Simulation summary

Task: estimate the DFT (r2SCAN) result for monoclinic NiCo8Ag2 [C2/m, #12].
Answer: mean distance from the Ag site to its 12 nearest neighbours 2.673 Å